{"formula": "Au3Ag4Pd2", "sg": "C2/m, no. 12", "xc": "r2SCAN meta-GGA", "principal component of the electric field gradient at the palladium site [×10²¹ V/m²]": 1.60, "asymmetry parameter of the electric field gradient at Pd": 0.14, "Pd NQCC (absolute value) [MHz]": 25.6, "highest Pd NQR frequency [MHz]": 7.65}
{"formula": "Pa", "sg": "Fm-3m, no. 225", "xc": "r2SCAN meta-GGA", "Bader partial charge averaged over Pa sites [e]": 0.00}